Simulation summary

We ran r²SCAN+rVV10 shifted to the HSE06 gap on Sr3Ga2As4 in C2/c and found that its computed offset of the absorption onset above the band gap is 0.54 eV, its direct absorption edge (α = 10 μm⁻¹) is 2.36 eV, its coefficient of direct absorption for 589 nm light is 2.9 per μm and its limiting efficiency of a 0.5-micrometre-thick solar cell based on the direct absorption spectrum is 21.7 %.
When SrBiGaS₄ in P2₁/m is calculated with r²SCAN+rVV10 shifted to the HSE06 gap, the computed offset of the absorption onset above the band gap is 0.20 eV, the direct absorption edge (α = 10 μm⁻¹) is 2.93 eV, the coefficient of direct absorption for 589 nm light is 0.00 per μm and the limiting efficiency of a 0.5-micrometre-thick solar cell based on the direct absorption spectrum is 9.3 %.
When Y(SeH)Se in Pmn2₁ is calculated with r²SCAN+rVV10 shifted to the HSE06 gap, the computed offset of the absorption onset above the band gap is 0.76 eV, the direct absorption edge (α = 10 μm⁻¹) is 3.36 eV, the coefficient of direct absorption for 589 nm light is 0.00 per μm and the limiting efficiency of a 0.5-micrometre-thick solar cell based on the direct absorption spectrum is 2.6 %.
When Rb₃GePSe₇ in P-1 is calculated with r²SCAN+rVV10 shifted to the HSE06 gap, the computed offset of the absorption onset above the band gap is 0.11 eV, the direct absorption edge (α = 10 μm⁻¹) is 3.06 eV, the coefficient of direct absorption for 589 nm light is 0.00 per μm and the limiting efficiency of a 0.5-micrometre-thick solar cell based on the direct absorption spectrum is 10.2 %.